DFT results

[r²SCAN+rVV10] TaMo₄S₁₀ (010) in P1, triclinic, top layer 5 S, then TaMo₄: γ_avg = 0.22 J/m2, energy per unit area to cleave the crystal = 27.3 meV/Å², mean direction-averaged surface stress (tensile positive) = 0.1 N/m
[r²SCAN] Gd₃BiO₃ in C2/m, monoclinic, neutral bismuth monovacancy, Bi-rich: formation energy before relaxation = 3.36 eV, Δμ_tot = 1 Bohr magnetons
[r²SCAN with HSE06 band edges] K₃(SeO₄)F in I4/mcm, tetragonal, hydrogen interstitial defect (remark: further charges may be stable): zero-phonon line for hole capture in charge state -1 = 3.71 eV, relaxation energy for hole capture in charge state -1 = 1.70 eV, Eem (radiative h⁺ capture, initial charge -1) = 2.02 eV, 300 K emission peak width (FWHM) for capture of a VBM hole by the -1 charge state = 0.79 eV
[PBE0] A-La₂O₃, substitutional zirconium on the lanthanum site paired with substitutional germanium on the lanthanum site (remark: the host may rearrange around Ge_La–Zr_La(+3)): E(+3/+2) - E_VBM = 0.78 eV
[PBE0] monoclinic Ga₂O₃, substitutional silicon on the gallium site paired with substitutional iron on the gallium site: pairing energy (Fe_Ga (q = +1) + Si_Ga (q = +1) -> (Fe_Ga–Si_Ga) (q = +2), positive means attraction) = -0.22 eV, pairing energy (Fe_Ga (q = 0) + Si_Ga (q = +1) -> (Fe_Ga–Si_Ga) (q = +1), positive means attraction) = 0.03 eV, pairing energy (Fe_Ga (q = -1) + Si_Ga (q = +1) -> (Fe_Ga–Si_Ga) (q = 0), positive means attraction) = 0.47 eV
[r²SCAN with HSE06 band edges] olivine-type Ca₂GeO₄, oxygen interstitial, in the growth that favours it most: energy of defect formation with the Fermi level at the gap centre = 2.16 eV
[HSE06] 4H-SiC, carbon monovacancy paired with substitutional chlorine on the carbon site (remark: Cl_C–v_C(+4) may not be converged): E(+4/+3) - E_VBM = 0.04 eV, E_CBM - E(+4/+3) = 3.10 eV
[HSE06] BaSe₃ in P4̄2₁m, tetragonal, substitutional iodine on the selenium site, site 4e at 0.19 0.69 0.48: E(+1/0) - E_VBM = 1.01 eV, E_CBM - E(+1/0) = 0.91 eV, E(0/-1) - E_VBM = 1.43 eV, E_CBM - E(0/-1) = 0.48 eV
[r²SCAN] ZrRh₄Zn₂Ga (101) in P4/mmm, tetragonal, top layer Rh, then 2 Zn and, on the other side, top layer Rh, then ZrGa: γ_avg = 2.35 J/m2, mean direction-averaged surface stress (tensile positive) = 2.2 N/m
[r²SCAN with HSE06 band edges] YScO₂(O₂) in Cm, monoclinic, yttrium monovacancy: unpaired electron count at charge +2 = 3
[r²SCAN] YCrO₄F (001) in C2/m, monoclinic, top layer O, then Cr: scalar surface stress ½ Tr f (positive if tensile) = 1.0 N/m
[r²SCAN] PbTi₃O₇ in P2₁/m, monoclinic, neutral lead monovacancy, Pb-rich: Δμ_tot = 0.0 Bohr magnetons
[HSE06] orthorhombic SiP, substitutional sulfur on the phosphorus site, site 4a at 0 0.0 0.64 (remark: further charges may be stable): E(+1/-1) - E_VBM = 1.57 eV, E_CBM - E(+1/-1) = 0.30 eV
[r²SCAN with HSE06 band edges] K2Si2O5 in Cc, N on O's site, site 4a at 0.18 0.17 0.32 (remark: further charges may be stable): E(0/-1) - E_VBM = 2.44 eV, E_CBM - E(0/-1) = 3.73 eV
[r²SCAN+rVV10] RhGeTe₃ in R3̄, rhombohedral, hole self-trapping (remark: no self-trapped carrier was found): energy gain upon self-trapping = 0.00 eV
[r²SCAN] Ti0.75Mg0.25B2 in P6/mmm, random alloy: volume = 8.7 Å³ per atom
[r²SCAN] SrPtSi (100) in P2₁3, cubic, top layer Pt, then Sr: γ_surf = 1.26 J/m2
[r²SCAN] Ba₇Al₁₃ (0001) in P3̄m1, trigonal, top layer a half-occupied layer of Ba, then Al: outward displacement of the outermost Ba atoms relative to the slab centre = -0.73 Å
[r²SCAN] ScRu₂Al (001) in P4/mmm, tetragonal, top layer ScAl, then 2 Ru: E_vac − EF = 2.59 eV
[r²SCAN with HSE06 band edges] ZnMo₂O₇ in P2₁, monoclinic, antisite molybdenum on the zinc sublattice: unpaired electron count at charge +4 = 0.00, unpaired electron count at charge +3 = 1, unpaired electron count at charge +2 = 2, unpaired electron count at charge +1 = 3, unpaired electron count at charge 0 = 2, unpaired electron count at charge -1 = 1
[r²SCAN] Sc₂Fe₃Al (101̄0) in P6₃/mmc, hexagonal, top layer Sc₂Fe, then 2 Fe: outward displacement of the outermost Sc atoms relative to the slab centre = -0.02 Å, outward displacement of the outermost Fe atoms relative to the slab centre = -0.18 Å
[r²SCAN] Ba₄ZrN₄ (001) in P1̄, triclinic, top layer Ba, then BaN₂ (remark: The ionisation energy lies outside the usual range, so it may be wrong): outward displacement of the outermost Ba atoms relative to the slab centre = 0.00 Å
[r²SCAN] Mg₂GaPN₄ in Pmn2₁, orthorhombic, neutral magnesium monovacancy, Mg-rich: formation energy E_f = 6.34 eV
[r²SCAN+rVV10] Ba₃TaAs₃O (001) in Pnma, orthorhombic, top layer Ba₃As, then 2 As: scalar surface stress ½ Tr f (positive if tensile) = 0.6 N/m